When Mg diffusion in bulk bcc Mo is calculated with RPBE (remark: the same calculation in r2SCAN missed its lab check), the Mg_Mo–V_Mo pair migration barrier is 1.24 eV.